Q: What does DFT-r2SCAN give for V substituting for Zr in Zr3Mo3N4 [R32] (1 in 12)?
A: The energy of substitution is 1.08 eV.